First-principles data

Within rev-vdW-DF2, CH2C(CH)NH2 adsorbed on Mo/N-terminated β-Mo2N(001) (remark: the program warned about an electronic state) is found to have a longest N-H bond length in the adsorbate of 1.03 Å.